According to DFT (r2SCAN), the 99Ru Mössbauer spectrum of TaRuB (Pbam) has a mean IS (vs. metallic Ru) of -0.13 mm/s.
At the DFT (r2SCAN) level, Al3CrLa2 (R-3m, #166) shows a principal EFG component Vzz at the La site of 12.7 ×10²¹ V/m², an EFG asymmetry parameter η at the La site of 0.00, a La quadrupolar coupling constant CQ (absolute value) of 63.3 MHz, a La NQR frequency ν_NQR (highest line) of 13.6 MHz, a principal EFG component Vzz at the Cr site of 0.69 ×10²¹ V/m² and an EFG asymmetry parameter η at the Cr site of 0.00.
At the r²SCAN+rVV10 level, BaSn6Te8 (P-3) shows a D(EF) with spin-orbit interaction of 0.50 per eV per atom.
According to r²SCAN+U shifted to the HSE06 gap, CsF6Rb2U (R3, #146) has a static refractive index n(0) of 1.48, a high-frequency dielectric constant of 2.20, a refractive index at 589 nm of 1.50, an optical anisotropy Δn in the long-wavelength limit of 0.004, a birefringence at 589 nm of 0.010 and an energy at which direct absorption first reaches 1 per micrometre of 3.07 eV.
At the r²SCAN shifted to the HSE06 gap level, Sr5V2N6 (C2/c) shows a refractive index along the c axis at 589 nm of 2.02, a real part of the refractive index for E ∥ b at 589 nm of 2.34 and a RI (589 nm, ⊥ bc plane) of 2.37.
At the r²SCAN+rVV10 level, the 193Ir Mössbauer spectrum of RuIrSb6 (C2/m) shows a chemical isomer shift of Ir relative to iridium metal of -0.41 mm/s.
At the DFT (r2SCAN) level, Ni6VZn5 (Cmmm, #65) shows a plasma frequency of 3.50 eV, an rms Fermi velocity ⟨v_F²⟩^(1/2) of 3.19 ×10⁵ m/s, a product of resistivity and mean free path of 13.8 ×10⁻¹⁶ Ω m², a minimum plasma frequency of 2.39 eV, an ωp,max of 4.32 eV and a ρλ along the most favorable axis of 9.25 ×10⁻¹⁶ Ω m².
According to DFT (r2SCAN), La2Sn2Y (P4/mbm, #127) has a principal EFG component Vzz at the Sn site of 15.9 ×10²¹ V/m² and an EFG asymmetry parameter η at the Sn site of 0.05.
According to r²SCAN shifted to the HSE06 gap, F6IrRb2 (P-3m1, #164) has a real part of the refractive index at 589 nm with the electric field perpendicular to c of 1.68 and a refractive index along the c axis at 589 nm of 1.58.
According to DFT (r2SCAN), PdPt2Sc4 (R-3m, #166) has a N(EF) of 0.51 per eV per atom.
At the DFT (r2SCAN) level, Sc2V3Si4 (P41212) shows a bulk modulus of 146 GPa.
According to r²SCAN+rVV10, KNiPaTe3 (P21/m) has a mean energy of the filled protactinium 5f states measured from the Fermi level of -1.59 eV, a Te 5s orbital occupancy per atom of 1.7, a mean energy of the filled tellurium 5s states measured from the Fermi level of -11.39 eV, a Te 5p orbital occupancy per atom of 4.4 and a mean energy of the filled tellurium 5p states measured from the Fermi level of -3.08 eV.
At the r²SCAN+rVV10 level, C8H18Cu3N12O6S2 (P-1, #2) shows a hole effective mass mh* at 15° from the (100) normal of 4.2 m0, a m*h (20° off [01−1]) of 11 m0 and a m*h (19° off [011]) of 23 m0.
At the r²SCAN+rVV10 level, C2H6BiN9OS (P-1, #2) shows an enthalpy of formation of 0.10 eV per atom.
At the DFT (r2SCAN) level, Co2Ge2Mg (I4/mmm, #139) shows a volume-normalized absorption cross section of a small nanosphere in water (400–700 nm) of 16 μm²/μm³ and a volume-normalized absorption cross section of a small nanosphere in water (700–1350 nm) of 5.4 μm²/μm³.
According to r²SCAN+U+rVV10, TlMn2InCl6 (C2/c) has a mean Tl Bader volume of 30.2 Å³, a mean Mn Bader volume of 14.3 Å³, a mean In Bader volume of 28.4 Å³ and a mean Cl Bader volume of 32.7 Å³.
At the r²SCAN+rVV10 level, ScSnTe3 (P2_1/m, #11) shows a mean imaginary part of the interband dielectric function from 800 to 2500 nm of 6.9.
According to DFT (r2SCAN), cesium tetrafluoroarsenate(III) (P2_1, #4) has a principal EFG component Vzz at the Cs site of -1.85 ×10²¹ V/m², an EFG asymmetry parameter η at the Cs site of 0.59, a Cs quadrupolar coupling constant CQ (absolute value) of 0.153 MHz, a Cs NQR frequency ν_NQR (highest line) of 0.032 MHz, a principal EFG component Vzz at the As site of -23.5 ×10²¹ V/m² and an EFG asymmetry parameter η at the As site of 0.22.
According to r²SCAN+rVV10, C4H3BrN2O (P21/c) has a mean net atomic charge of C from Bader analysis of 0.76 e, a mean net atomic charge of H from Bader analysis of 0.28 e, a mean net atomic charge of O from Bader analysis of -1.25 e, a mean net atomic charge of N from Bader analysis of -1.31 e and a mean net atomic charge of Br from Bader analysis of 0.00 e.
According to r²SCAN+U, EuFe4Cm3O12 (Pm, #6) has an electron effective mass in a direction tilted 7 degrees from the perpendicular to the ab plane of 11 m0 and an electron effective mass me* at 7° from a of 18 m0.
At the DFT (r2SCAN) level, BaGaPd2Sn (P4/nmm, #129) shows a Ga quadrupolar coupling constant CQ (absolute value) of 14.0 MHz, a Ga NQR frequency ν_NQR (highest line) of 7.00 MHz, a principal EFG component Vzz at the Sn site of -13.3 ×10²¹ V/m² and an EFG asymmetry parameter η at the Sn site of 0.00.
At the DFT (r2SCAN) level, Al4La3Mg7 (C2/m, #12) shows an ε2^inter(0.5 eV) of 73, an ε2^inter(0.75 eV) of 45, an ε2^inter(1 eV) of 45, an ε2^inter(1.25 eV) of 37, an ε2^inter(1.5 eV) of 29 and an ε2^inter(2 eV) of 21.
According to DFT (r2SCAN), BCaNi2Rh (P4/mmm, #123) has a plasma frequency of 2.41 eV, an rms Fermi velocity ⟨v_F²⟩^(1/2) of 5.67 ×10⁵ m/s, a product of resistivity and mean free path of 51.6 ×10⁻¹⁶ Ω m², a minimum plasma frequency of 2.12 eV, an ωp,max of 2.90 eV and a ρλ along the most favorable axis of 35.8 ×10⁻¹⁶ Ω m².
According to DFT (r2SCAN), Al4Au3Sr2Zn (P-4m2, #115) has a bulk modulus of 78 GPa.